Calculated properties

Formula  Space group  Functional  Result
TiW3  Fm-3m  r2SCAN  ratio of the second-greatest to the greatest of the three principal plasma energies 1; share of sunlight that a flat surface absorbs 36 %; transmittance of daylight through a film 10 nm thick 20 %; plasmonic quality −ε1/ε2 at 633 nm 0.00; reflectance at 633 nm 53 %; contrast of the reflectance between polarisations at 633 nm 0 points
Mg5InAs  P4/mmm  r2SCAN+rVV10  ratio of the second-greatest to the greatest of the three principal plasma energies 0.86; share of sunlight that a flat surface absorbs 33 %; transmittance of daylight through a film 10 nm thick 19 %; plasmonic quality −ε1/ε2 at 532 nm 0.47; reflectance at 532 nm 64 %; contrast of the reflectance between polarisations at 532 nm 4 points
cubic Ca₄Mg₁₃Al₁₂  I-43m, No. 217  r2SCAN  ratio of the second-greatest to the greatest of the three principal plasma energies 1; share of sunlight that a flat surface absorbs 26 %; transmittance of daylight through a film 10 nm thick 12 %; plasmonic quality −ε1/ε2 at 250 nm 2.52; reflectance at 250 nm 76 %; contrast of the reflectance between polarisations at 250 nm 0 points
cubic Mg₁₇Ga₁₂  I-43m, No. 217  r2SCAN  ratio of the second-greatest to the greatest of the three principal plasma energies 1; share of sunlight that a flat surface absorbs 18 %; transmittance of daylight through a film 10 nm thick 11 %; plasmonic quality −ε1/ε2 at 250 nm 3.86; reflectance at 250 nm 84 %; contrast of the reflectance between polarisations at 250 nm 0 points
orthorhombic PdAl₄  Ccce, No. 68  r2SCAN  ratio of the second-greatest to the greatest of the three principal plasma energies 0.94; share of sunlight that a flat surface absorbs 23 %; transmittance of daylight through a film 10 nm thick 19 %; plasmonic quality −ε1/ε2 at 350 nm 1.08; reflectance at 350 nm 70 %; contrast of the reflectance between polarisations at 350 nm 9 points
orthorhombic Hf₄GaC₂  Cmcm, No. 63  r2SCAN  ratio of the second-greatest to the greatest of the three principal plasma energies 0.69; share of sunlight that a flat surface absorbs 52 %; transmittance of daylight through a film 10 nm thick 33 %; plasmonic quality −ε1/ε2 at 633 nm 0.00; reflectance at 633 nm 43 %; contrast of the reflectance between polarisations at 633 nm 8 points
rhombohedral Bi₁₇Te₂  R-3m, No. 166  r2SCAN+rVV10  ratio of the second-greatest to the greatest of the three principal plasma energies 1; share of sunlight that a flat surface absorbs 28 %; transmittance of daylight through a film 10 nm thick 11 %; plasmonic quality −ε1/ε2 at 633 nm 0.57; reflectance at 633 nm 74 %; contrast of the reflectance between polarisations at 633 nm 6 points
hexagonal Ho₅Si₃C  P6₃/mcm, No. 193  r2SCAN  ratio of the second-greatest to the greatest of the three principal plasma energies 0.41; share of sunlight that a flat surface absorbs 52 %; transmittance of daylight through a film 10 nm thick 28 %; plasmonic quality −ε1/ε2 at 633 nm 0.00; reflectance at 633 nm 41 %; contrast of the reflectance between polarisations at 633 nm 7 points
Zr3S4  Cmmm  r2SCAN  ratio of the second-greatest to the greatest of the three principal plasma energies 0.81; share of sunlight that a flat surface absorbs 37 %; transmittance of daylight through a film 10 nm thick 65 %; plasmonic quality −ε1/ε2 at 633 nm 1.44; reflectance at 633 nm 69 %; contrast of the reflectance between polarisations at 633 nm 5 points
trigonal Na₂CrO₂  P-3m1, No. 164  r2SCAN  ratio of the second-greatest to the greatest of the three principal plasma energies 1; share of sunlight that a flat surface absorbs 56 %; transmittance of daylight through a film 10 nm thick 88 %; plasmonic quality −ε1/ε2 at 633 nm 0.00; reflectance at 633 nm 45 %; redness a* less yellowness b* -12
hexagonal YZrN₂  P6₃/mmc, No. 194  r2SCAN+rVV10  ratio of the second-greatest to the greatest of the three principal plasma energies 1; share of sunlight that a flat surface absorbs 61 %; transmittance of daylight through a film 10 nm thick 51 %; plasmonic quality −ε1/ε2 at 1064 nm 1.27; reflectance at 1064 nm 55 %; contrast of the reflectance between polarisations at 1064 nm 58 points
monoclinic Sc₄HfTiN₆  C2/m, No. 12  r2SCAN  ratio of the second-greatest to the greatest of the three principal plasma energies 0.99; share of sunlight that a flat surface absorbs 51 %; transmittance of daylight through a film 200 nm thick 12 %; plasmonic quality −ε1/ε2 at 555 nm 0.00; reflectance at 555 nm 8 %; contrast of the reflectance between polarisations at 555 nm 1 points
Fe7Ni3  C2/m  r2SCAN  ratio of the second-greatest to the greatest of the three principal plasma energies 0.99; share of sunlight that a flat surface absorbs 34 %; transmittance of daylight through a film 200 nm thick 0.00 %; plasmonic quality −ε1/ε2 at 555 nm 0.19; reflectance at 555 nm 56 %; contrast of the reflectance between polarisations at 555 nm 2 points
orthorhombic Ba₅Pd₆  Cmmm, No. 65  r2SCAN  ratio of the second-greatest to the greatest of the three principal plasma energies 0.58; share of sunlight that a flat surface absorbs 54 %; transmittance of daylight through a film 10 nm thick 38 %; plasmonic quality −ε1/ε2 at 633 nm 0.00; reflectance at 633 nm 42 %; contrast of the reflectance between polarisations at 633 nm 13 points
cubic Lu₃HfTe₄  Pm-3m, No. 221  r2SCAN+rVV10  ratio of the second-greatest to the greatest of the three principal plasma energies 1; share of sunlight that a flat surface absorbs 39 %; transmittance of daylight through a film 200 nm thick 0.00 %; plasmonic quality −ε1/ε2 at 555 nm 0.68; reflectance at 555 nm 51 %; contrast of the reflectance between polarisations at 555 nm 0 points
cubic PtAlSn  F-43m, No. 216  r2SCAN  ratio of the second-greatest to the greatest of the three principal plasma energies 1; share of sunlight that a flat surface absorbs 35 %; transmittance of daylight through a film 10 nm thick 60 %; plasmonic quality −ε1/ε2 at 633 nm 0.70; reflectance at 633 nm 50 %; contrast of the reflectance between polarisations at 633 nm 0 points